{"formula": "Na₄CP₂O₇·2H₂O", "sg": "P-4", "xc": "r²SCAN+rVV10", "electrons per atom (filled shells, O 2p)": 5.0, "band centre from the valence band top (filled shells, O 2p) [eV]": -3.54}
{"formula": "SrPb₂Br₆·5H₂O", "sg": "C2/c", "xc": "DFT (r2SCAN)", "nearest neighbours (O–H) [Å]": 0.97, "nearest neighbours (H–Br) [Å]": 2.32, "nearest neighbours (Sr–O) [Å]": 2.52, "nearest neighbours (Pb–Br) [Å]": 3.02}
{"formula": "ordered Sr₀.₅Ca₀.₅AuZn", "sg": "P-3m1", "xc": "DFT (r2SCAN)", "interband ε2 (3 eV)": 4.7, "interband ε2 (5 eV)": 4.8}
{"formula": "Cu14AlSi", "sg": "Amm2", "xc": "DFT (r2SCAN)", "mean Bader basin volume (Cu) [Å³]": 11.8, "mean Bader basin volume (Al) [Å³]": 6.2, "mean Bader basin volume (Si) [Å³]": 14.8}
{"formula": "SrCa2ZnO4", "sg": "Cmcm", "xc": "DFT (r2SCAN)", "energy above hull [meV/atom]": 38, "cohesive energy [eV/atom]": 5.08, "density [g/cm³]": 4.38}
{"formula": "YMoN₃", "sg": "P2₁/m", "xc": "hybrid DFT (HSE06)", "theoretical band gap [eV]": 2.23}
{"formula": "CsNaZrS₃", "sg": "Cmcm", "xc": "r²SCAN+rVV10", "hole mass (along c) [m_e]": 0.59, "hole mass (along b) [m_e]": 2.0, "hole mass (along a) [m_e]": 16}
{"formula": "CaIn2Ga", "sg": "P4/mmm", "xc": "DFT (r2SCAN)", "width of hyperbolic range [eV]": 0.00, "mean interband ε2 from 800 to 2500 nm": 48}
{"formula": "VNi₅Rh₆", "sg": "Immm", "xc": "DFT (r2SCAN)", "mean Bader basin volume (V) [Å³]": 8.9, "mean Bader basin volume (Ni) [Å³]": 10.6, "mean Bader basin volume (Rh) [Å³]": 14.7}
{"formula": "ordered Cs₀.₅Na₀.₅MgAs", "sg": "P4mm", "xc": "r²SCAN+rVV10", "theoretical band gap [eV]": 1.19}
{"formula": "Sc6TiRh5", "sg": "Cmmm", "xc": "DFT (r2SCAN)", "magnetic moment [μB/atom]": 0.00}
{"formula": "Na₄Ac₃PuS₈", "sg": "R-3m", "xc": "r²SCAN+rVV10", "other spins edge below the valence band top [eV]": 1.40, "other spins edge above the conduction band bottom [eV]": 0.70}
{"formula": "G-phase Ti₆Ni₁₆Si₇", "xc": "DFT (r2SCAN)", "colour CIELAB (L*)": 79, "colour CIELAB (a*)": 1, "colour CIELAB (b*)": 3, "colour CIELAB (C*)": 3}
{"formula": "MnNi₄Sn", "sg": "C2/m", "xc": "DFT (r2SCAN)", "states at the Fermi level per eV per atom of its element (Mn 3d)": 0.28, "states at the Fermi level per eV per atom of its element (Ni 3d)": 0.52, "states at the Fermi level per eV per atom of its element (Sn 5s)": 0.047, "states at the Fermi level per eV per atom of its element (Sn 5p)": 0.24}
{"formula": "K6Sn3As5", "sg": "Pmmn", "xc": "r²SCAN+rVV10", "band centre from the valence band top (filled shells, As 4s) [eV]": -9.91, "electrons per atom (filled shells, As 4p)": 4.1, "band centre from the valence band top (filled shells, As 4p) [eV]": -1.70}
{"formula": "Sc₃Fe₇B₂", "sg": "R-3m", "xc": "DFT (r2SCAN)", "mean Bader charge (Sc) [e]": 1.48, "mean Bader charge (Fe) [e]": -0.40, "mean Bader charge (B) [e]": -0.84}